Calculations on a neutral interstitial N atom in monoclinic Co4NbTi (C2/m) (36-atom cell, from the pure elements) with PBEsol yield a defect formation enthalpy ΔH_f of -0.57 eV.
Calculations on a (010) slab of AlCo2NiPt2 (about 7 Å thick (on the ordered crystal's own axes), with Fe for the outermost Al) with HSE06 yield a net spin moment of 1.20 μB per atom.
Calculations on Ni replacing Cr in cubic CrMn4W (F-43m) (1 in 4) with HISS yield a near-Fermi-level density of states (DOS, window half-width ≈ 0.4 eV) of 0.642 states/eV per atom.
With r2SCAN, we obtain for Ni replacing Rh (next to 4 Mg, 6 Rh and 4 Ti) in tetragonal MgRh3Ti2 (P4/mmm) (1 in 12) a near-Fermi-level density of states (DOS, window half-width ≈ 0.4 eV) of 0.780 states/eV per atom.
With rev-vdW-DF2, we obtain for the hexagonal Bi2O6Sr(10-11) surface (P63/mcm) (8.8 Å film) (remark: doubtful: it includes the strain energy of another functional's geometry) a surface energy γ of 1.14 J m⁻².
With LDA, we obtain for Sn2PtSe6 (C2/m) a calculated E_g^dir of 0.859 eV.
Calculations on Cs4CdFeF8 (Cmmm) with r2SCAN yield a largest local spin magnetic moment μ_spin of 3.526 Bohr magnetons and a mixing energy relative to Cs2CdF4 and Cs2FeF4 in the I4/mmm structure of -2.750 meV/atom.
Calculations on a (110) slab of As2SiSr (about 10 Å thick (on the ordered crystal's own axes)) with HSE06 yield a calculated E_gap of 1.70 eV.